Computed values

KAlS2 (C2/c), (001) surface, 10.1 Å film
functional: DFT-r2SCAN
electron affinity: 2.20 eV

GaAlNAs (Pmn21), (100) surface, 8.7 Å film
functional: DFT-PBEsol
ionization potential: 5.14 eV

Co2GaGe2 (P-3m1), (0001) surface, 4.7 Å film
functional: WC
density of states within about 0.2 eV of the Fermi level: 0.755 states/eV per atom

TaSi2 (tantalum disilicide) (P3112), Pd atom occupying a Ta lattice site, 1 out of 9
functional: DFT-r2SCAN
lattice constant a: 4.747 Å
lattice constant c: 6.609 Å
mean distance from the doped site to its 10 nearest neighbours: 2.722 Å
change in volume per atom: -0.312 %

InAl4N5 (indium aluminum nitride) (I-4), (100) facet, 14.2-Å-thick slab
functional: PBEsol+D3
remark: doubtful: it includes the strain energy of another functional's geometry
surface energy: 3.94 J/m²

La4Co3PdGe4N4 (I-42m)
functional: DFT-PBEsol
calculated band gap: 0.00 eV

AgBi2Se3Cl(010) slab (P21/m), 8.2-Å-thick slab
functional: DFT-PBEsol
calculated band gap: 0.81 eV

Sc-Zr-Pd compound Sc3ZrPd12 (P4/mmm), neutral vacant Pd site (site 4 of 5), cell size N_atoms = 32
functional: DFT-PBEsol
density of states within about 0.4 eV of the Fermi level: 0.529 states/eV per atom

HgP2 (Pna21), (100) surface, 19.6 Å film
functional: GAM
ionization potential: 4.74 eV

Ba-Rh-Al compound BaRhAl6 (P4/mmm), neutral Rh interstitial, cell size N_atoms = 32
functional: HSE12s+SOC
density of states within about 0.4 eV of the Fermi level: 0.336 states/eV per atom

Ag2ZnSiTe4 (I-4), Sb atom occupying a Si lattice site, x_Sb = 20%
functional: DFT-r2SCAN
lattice constant a: 6.352 Å
lattice constant c: 12.09 Å
mean distance from the doped site to its 4 nearest neighbours: 2.875 Å
change in volume per atom: 1.995 %

CsK2Br3 (cesium potassium bromide) (Immm), (010) facet, 13.7-Å-thick slab
functional: PBEsol+D3(BJ)
ionization potential: 5.82 eV